1. IrSi in Pnma, free-standing 1.88 nm thick (001) film, 24 atomic layers, both faces Si-terminated and cut 0.89 Å above the next Ir layer: RPBE on rescaled r²SCAN geometries (remark: not checked against measurements) energy ΔE above the bulk crystalline phase (T = 0 K) 0.189 eV atom⁻¹, (E − E_bulk)/A at 0 K (A the nominal surface area) 1.98 J m⁻²
2. NiSi in #62, free-standing wire, 2.04 nm across and running along [010],, 92 atoms/cell, cell formula Ni46Si46: DFT-r2SCAN (remark: not checked against measurements) energy ΔE above the bulk crystalline phase (T = 0 K) 0.324 eV atom⁻¹, (E − E_bulk)/A at 0 K (A the nominal surface area) 2.23 J m⁻²
3. TiN in Fm-3m, free-standing 1.6 nm diameter [100] nanowire, 90 atoms per repeat, as Ti45N45: RPBE on rescaled r²SCAN geometries (remark: not checked against measurements) energy ΔE above the bulk crystalline phase (T = 0 K) 0.215 eV atom⁻¹, (E − E_bulk)/A at 0 K (A the nominal surface area) 1.43 J m⁻²
4. Ti in #194, free-standing wire, 0.44 nm across and running along [0001],, 4 atoms per unit cell: RPBE on rescaled r²SCAN geometries (remark: not checked against measurements) energy ΔE above the bulk crystalline phase (T = 0 K) 2.037 eV atom⁻¹, (E − E_bulk)/A at 0 K (A the nominal surface area) 2.01 J m⁻²